Simulation summary

Calculations on V4 W1 (I4/m, no. 87) (+1% isotropic strain within the (001) plane) with r²SCAN yield a strain normal to the (001) plane of -0.913 %.